Computed values

beta-Si<sub>3</sub>N<sub>4</sub> (#176), C-C pair (C<sub>N</sub>–C<sub>Si</sub>), charge +2, spin 1/2, on the N site with 3 Si at a mean 1.73 Å, about Cs symmetry, nucleus: Si with 4 N at 1.71 to 1.80 Å, 4.1 Å from the atom with the most spin, mean of 2 alike by PBEsol on HSE06 geometries (remark: the isotropic part lacks core polarization) -> ²⁹Si Fermi contact term -12.9 MHz, anisotropic ²⁹Si hyperfine constant b (A∥ = a + 2b) -1.41 MHz
diamond cubic Si (Fd-3m), Sb on Si's site next to Zn on Si's site, charge 0, spin 1/2, about Cs symmetry, nucleus: Si with 3 Si at 2.33 to 2.36 Å and 1 Zn at 2.40 Å, with the most spin, mean of 2 alike by HSE06 (remark: probably depends on the cell's size; the isotropic part lacks core polarization) -> ²⁹Si Fermi contact term -58.9 MHz, anisotropic ²⁹Si hyperfine constant b (A∥ = a + 2b) -22.9 MHz
4H-SiC (P63mc), vacancy of C next to a vacancy of Si, 4H polytype, charge -3, spin 1/2, on the hexagonal site of C and the quasi-cubic site of Si, about Cs symmetry, nucleus: Si with 4 C at 1.87 to 1.89 Å, 3.03 Å from the atom with the most spin by r2SCAN on HSE06 geometries (remark: the isotropic part lacks core polarization) -> ²⁹Si Fermi contact term -25.3 MHz, anisotropic ²⁹Si hyperfine constant b (A∥ = a + 2b) -1.99 MHz
alpha-quartz SiO<sub>2</sub>, vacancy-H pair (Va<sub>Si</sub>–H<sub>i</sub>), charge 0, spin 1/2, about C1 symmetry, nucleus: Si with 4 O at 1.61 to 1.62 Å, 3.11 Å from the atom with the most spin by HSE06 (remark: the isotropic part lacks core polarization) -> ²⁹Si Fermi contact term 0.13 MHz, anisotropic ²⁹Si hyperfine constant b (A∥ = a + 2b) -0.42 MHz
Si<sub>2</sub>N<sub>2</sub>O (#36), vacant N site, charge +2, spin 1/2, about C1 symmetry, nucleus: Si with 1 O at 1.59 Å and 2 N at 1.68 to 1.69 Å, 3.09 Å from the atom with the most spin by PBEsol on HSE06 geometries (remark: this charge is never the stable one; the isotropic part lacks core polarization) -> ²⁹Si Fermi contact term -148 MHz, anisotropic ²⁹Si hyperfine constant b (A∥ = a + 2b) -18.3 MHz
zinc blende SiGe, P-H pair (P<sub>Si</sub>–H<sub>i</sub>), an ordered alloy, charge +1, spin 1/2, about C3v symmetry, nucleus: Si with 4 Ge at 2.38 to 2.40 Å, 6.57 Å from the atom with the most spin, mean of 3 alike by r2SCAN on HSE06 geometries (remark: this charge is never the stable one; rough, as it's sensitive to the k-mesh; the isotropic part lacks core polarization) -> ²⁹Si Fermi contact term -11.8 MHz, anisotropic ²⁹Si hyperfine constant b (A∥ = a + 2b) 0.36 MHz